DFT results

Experiment gives Ge3 N4 (γ, Fd-3m) a bulk modulus of 296 GPa.
Task: estimate the r²SCAN, Reuss's bound at 300 K result for Ge3 N4 in I4̄3d.
Answer: r2SCAN Reuss-averaged bulk modulus at room temperature 202.4 GPa

Task: estimate the r²SCAN, Reuss's bound at 300 K result for Mg2 N8 P3 V1 in R3.
Answer: r2SCAN Reuss-averaged bulk modulus at room temperature 169.5 GPa

Q: What does r²SCAN, Reuss's bound at 300 K give for Cd2 Cu4 Zn1 in R3̄?
A: The r2SCAN Reuss-averaged bulk modulus at room temperature is 103.1 GPa.

Q: What does r²SCAN+rVV10, Reuss's bound at 300 K give for Cu1 Mn13 Te24 Zn10 in C222?
A: The r2SCAN Reuss-averaged bulk modulus at room temperature is 45.8 GPa.

Q: What does r²SCAN, Reuss's bound at 300 K give for TbNbO4 in I41/amd?
A: The r2SCAN Reuss-averaged bulk modulus at room temperature is 135.5 GPa.

Task: estimate the r²SCAN, Reuss's bound at 300 K result for NiCuAl2 in P4/mmm.
Answer: r2SCAN Reuss-averaged bulk modulus at room temperature 147.5 GPa

Task: estimate the r²SCAN, Reuss's bound at 300 K result for Al1 Fe1 N2 in P4̄m2.
Answer: r2SCAN Reuss-averaged bulk modulus at room temperature 185.6 GPa

Q: What does r²SCAN, Reuss's bound at 300 K give for Li1 Ru1 Si1 V1 in F4̄3m?
A: The r2SCAN Reuss-averaged bulk modulus at room temperature is 184.0 GPa.

Task: estimate the r²SCAN, Reuss's bound at 300 K result for copper metaborate CuB₂O₄.
Answer: r2SCAN Reuss-averaged bulk modulus at room temperature 181.9 GPa

Task: estimate the r²SCAN, Reuss's bound at 300 K result for Co16 Lu5 Zr3 in P4̄m2.
Answer: r2SCAN Reuss-averaged bulk modulus at room temperature 127.4 GPa

Task: estimate the r²SCAN, Reuss's bound at 300 K result for C1 Ta3 V3 in Fd3̄m.
Answer: r2SCAN Reuss-averaged bulk modulus at room temperature 229.0 GPa

Q: What does r²SCAN, Reuss's bound at 300 K give for Ag1 O2 Y1 in R3̄m?
A: The r2SCAN Reuss-averaged bulk modulus at room temperature is 110.7 GPa.